When gaseous AlMe2(AsH3) (name: (arsine)dimethylaluminium) is calculated with ωB97M-V//ωB97X-D3(BJ), the contribution of aluminum 3p atomic orbitals to the molecular orbital holding the excess electron in the relaxed anion is 39 %, the contribution of aluminum 3s atomic orbitals to the molecular orbital holding the excess electron in the relaxed anion is 27 %, the contribution of hydrogen 1s atomic orbitals to the molecular orbital holding the excess electron in the relaxed anion is 11 %, the contribution of carbon 2p atomic orbitals to the molecular orbital holding the excess electron in the relaxed anion is 7 %, the fraction of the relaxed anion's excess-electron orbital outside the occupied free-atom shells is 8 % and the RMS radius of the excess-electron orbital in the relaxed anion is 2.5 Å.

When gaseous AlMe2(OtBu) (name: (tert-butoxo)dimethylaluminium) is calculated with ωB97M-V//ωB97X-D3(BJ) (remark: the ion is at best metastable), the contribution of aluminum 3p atomic orbitals to the molecular orbital holding the excess electron in the relaxed anion is 43 %, the contribution of aluminum 3s atomic orbitals to the molecular orbital holding the excess electron in the relaxed anion is 17 %, the contribution of hydrogen 1s atomic orbitals to the molecular orbital holding the excess electron in the relaxed anion is 7 %, the contribution of carbon 2p atomic orbitals to the molecular orbital holding the excess electron in the relaxed anion is 6 %, the contribution of carbon 2s atomic orbitals to the molecular orbital holding the excess electron in the relaxed anion is 4 % and the fraction of the relaxed anion's excess-electron orbital outside the occupied free-atom shells is 19 %.

We ran ωB97M-V//ωB97X-D3(BJ) on gaseous AlMe2(SMe) (name: (methanethiolato)dimethylaluminium) and found that its contribution of aluminum 3p atomic orbitals to the molecular orbital holding the excess electron in the relaxed anion is 46 %, its contribution of aluminum 3s atomic orbitals to the molecular orbital holding the excess electron in the relaxed anion is 18 %, its contribution of sulfur 3p atomic orbitals to the molecular orbital holding the excess electron in the relaxed anion is 7 %, its contribution of hydrogen 1s atomic orbitals to the molecular orbital holding the excess electron in the relaxed anion is 6 %, its contribution of carbon 2p atomic orbitals to the molecular orbital holding the excess electron in the relaxed anion is 5 % and its fraction of the relaxed anion's excess-electron orbital outside the occupied free-atom shells is 14 %.

We ran ωB97M-V//ωB97X-D3(BJ) on gaseous AlEt2Cl (name: chlorodiethylaluminium) and found that its contribution of aluminum 3p atomic orbitals to the molecular orbital holding the excess electron in the relaxed anion is 47 %, its contribution of aluminum 3s atomic orbitals to the molecular orbital holding the excess electron in the relaxed anion is 20 %, its contribution of carbon 2p atomic orbitals to the molecular orbital holding the excess electron in the relaxed anion is 7 %, its contribution of hydrogen 1s atomic orbitals to the molecular orbital holding the excess electron in the relaxed anion is 5 %, its contribution of chlorine 3p atomic orbitals to the molecular orbital holding the excess electron in the relaxed anion is 5 % and its fraction of the relaxed anion's excess-electron orbital outside the occupied free-atom shells is 12 %.

We ran ωB97M-V//ωB97X-D3(BJ) on gaseous AlMe(tBu) (name: (tert-butyl)(methyl)aluminium) and found that its contribution of aluminum 3p atomic orbitals to the molecular orbital holding the excess electron in the relaxed anion is 42 %, its contribution of aluminum 3s atomic orbitals to the molecular orbital holding the excess electron in the relaxed anion is 30 %, its contribution of carbon 2p atomic orbitals to the molecular orbital holding the excess electron in the relaxed anion is 12 %, its contribution of hydrogen 1s atomic orbitals to the molecular orbital holding the excess electron in the relaxed anion is 5 %, its fraction of the relaxed anion's excess-electron orbital outside the occupied free-atom shells is 7 % and its RMS radius of the excess-electron orbital in the relaxed anion is 2.2 Å.

We ran ωB97M-V//ωB97X-D3(BJ) on gaseous AlMeCl2 (name: dichloro(methyl)aluminium) and found that its contribution of aluminum 3p atomic orbitals to the molecular orbital holding the excess electron in the relaxed anion is 37 %, its contribution of aluminum 3s atomic orbitals to the molecular orbital holding the excess electron in the relaxed anion is 29 %, its contribution of chlorine 3p atomic orbitals to the molecular orbital holding the excess electron in the relaxed anion is 13 %, its contribution of carbon 2p atomic orbitals to the molecular orbital holding the excess electron in the relaxed anion is 5 %, its fraction of the relaxed anion's excess-electron orbital outside the occupied free-atom shells is 11 % and its RMS radius of the excess-electron orbital in the relaxed anion is 2.1 Å.

We ran ωB97M-V//ωB97X-D3(BJ) on gaseous AlH(NH2) (name: amidohydridoaluminium) and found that its contribution of aluminum 3p atomic orbitals to the molecular orbital holding the excess electron in the relaxed anion is 46 %, its contribution of aluminum 3s atomic orbitals to the molecular orbital holding the excess electron in the relaxed anion is 34 %, its contribution of hydrogen 1s atomic orbitals to the molecular orbital holding the excess electron in the relaxed anion is 12 %, its fraction of the relaxed anion's excess-electron orbital outside the occupied free-atom shells is 5 % and its RMS radius of the excess-electron orbital in the relaxed anion is 2.1 Å.

We ran ωB97M-V//ωB97X-D3(BJ) on gaseous AlH(NEt2) (name: (diethylamido)hydridoaluminium) and found that its contribution of aluminum 3p atomic orbitals to the molecular orbital holding the excess electron in the relaxed anion is 49 %, its contribution of aluminum 3s atomic orbitals to the molecular orbital holding the excess electron in the relaxed anion is 33 %, its contribution of hydrogen 1s atomic orbitals to the molecular orbital holding the excess electron in the relaxed anion is 11 % and its RMS radius of the excess-electron orbital in the relaxed anion is 2.0 Å.